DFT results

Zr4N3O (Cmmm, orthorhombic) by HSE06 (remark: doubtful: it includes the strain energy of another functional's geometry) -> formation energy -2.06 eV/atom
SrRuO3 (SRO) (Imma, orthorhombic) by r²SCAN -> net magnetic moment 0.40 μB/atom; vs measured: SrRuO3 (orthorhombic perovskite, Pnma): saturation moment per atom 0.28 μB
CdZn2Mg2Se4Te (Cm, monoclinic), Cm ordering, 47% unlike pairs by PBEsol -> formation energy -0.75 eV/atom
InCuIrTi (F-43m, cubic), fixed ZrIrCuIn cell by optPBE-vdW -> density of states within about 0.2 eV of the Fermi level 0.945 states/eV per atom, mean Fermi velocity 2.637 10⁵ m/s
Li2SiSO6 (R3, rhombohedral) by PBE0+SOC -> theoretical smallest direct gap 8.236 eV, shear modulus (Hill average) 70.19 GPa, Young's modulus (Hill average) 176.2 GPa, elastic constant C11 430.2 GPa, elastic constant C12 128.7 GPa, elastic constant C13 8.58 GPa
SnH3BrClF (Pnma, orthorhombic) by rVV10 (remark: without LO-TO splitting) -> highest zone-center phonon frequency 1941 cm-1
Gd6GeTe3Se2 (C2/m) by PBEsol (remark: not the ground state; without LO-TO splitting) -> highest zone-center phonon frequency 190 cm-1
Sr2P2O5 (Immm) by mBEEF -> theoretical band gap 0.19 eV
PbRuLa (P4/nmm, tetragonal) by HSE06 -> lowest optical phonon at the zone centre (negative if imaginary) 65.19 cm⁻¹
NiPd5Mn6 (Immm, orthorhombic) by PBEsol (remark: not the ground state) -> net magnetic moment 2.19 μB/atom
GaMn2AgTe4 (I-42m, tetragonal) by PBEsol (remark: not the ground state) -> density 5.549 g/cm³, mean distance to the nearest neighbour 2.665 Å, lattice constant a 6.257 Å, lattice constant c 12.20 Å, mean distance from the Mn site to its 4 nearest neighbours 2.679 Å
NbCoPb (P-62m) by PBEsol -> net magnetic moment 0.13 μB/atom
W2CrMn (Fm-3m) by HSE06 (remark: without LO-TO splitting) -> highest zone-center phonon frequency 337 cm-1
CdAl2O4 (cadmium aluminate) (P21/m, monoclinic) by HSE06 -> density 5.353 g/cm³, mean distance to the nearest neighbour 1.941 Å, lattice constant a 5.558 Å, lattice constant b 3.723 Å, lattice constant c 7.047 Å, β of the conventional cell 101.4 °
YbTlSe2 (P63/mmc, hexagonal) by HSE06 -> volume 28.1 Å³/atom
Ti3MoCo2Cu2 (P4mm) by LDA (remark: doubtful: it includes the strain energy of another functional's geometry) -> formation energy -0.15 eV/atom